Computed values

r2SCAN with HSE06 band edges predicts that a HfSi$_2$ contact to Ge(110) has an E$_c$ − E$_F$ at the interface of 0.463 eV and an E$_F$ − E$_v$ at the interface of 0.189 eV.
r2SCAN+rVV10 with HSE06 band edges predicts that Sn(101) deposited on YSF(0001) (remark: this method failed a lab check: a barrier's change between two metals on one substrate) has an E$_c$ − E$_F$ at the interface of 0.592 eV and an E$_F$ − E$_v$ at the interface of 2.94 eV.
r2SCAN+rVV10 with HSE06 band edges predicts that Cu(110) deposited on Na$_2$PtO$_2$(001) (remark: this method failed a lab check: a barrier's change between two metals on one substrate) has an E$_c$ − E$_F$ at the interface of 1.48 eV and an E$_F$ − E$_v$ at the interface of 1.71 eV.
r2SCAN+rVV10 with HSE06 band edges gives Fm-3m ZrB12(100) on R-3 SbI3(0001) (remark: this method failed a lab check: a barrier's change between two metals on one substrate) an E$_c$ − E$_F$ at the interface of 0.397 eV and an E$_F$ − E$_v$ at the interface of 1.79 eV.
r2SCAN+rVV10 with HSE06 band edges gives an Ag(111) contact to SnS monolayer (remark: this method failed a lab check: a barrier's change between two contacts, against spectra) an E$_c$ − E$_F$ at the interface of 0.839 eV and an E$_F$ − E$_v$ at the interface of 1.30 eV.
r2SCAN+rVV10 with HSE06 band edges gives Fe$_3$Si(111) deposited on CaF$_2$(111) (remark: this method failed a lab check: a barrier's change between two metals on one substrate) an E$_c$ − E$_F$ at the interface of 2.47 eV and an E$_F$ − E$_v$ at the interface of 7.02 eV.
r2SCAN+rVV10 with HSE06 band edges predicts that LaGa$_2$(10-12) deposited on ZnSnSb$_2$(110) (remark: this method failed a lab check: a barrier's change between two metals on one substrate) has an E$_c$ − E$_F$ at the interface of 0.202 eV and an E$_F$ − E$_v$ at the interface of 0.160 eV.
r2SCAN+rVV10 with HSE06 band edges gives Pt(111) on ZrO2-ended BaZrO3(001) (cubic perovskite structure) an E$_c$ − E$_F$ at the interface of 2.24 eV.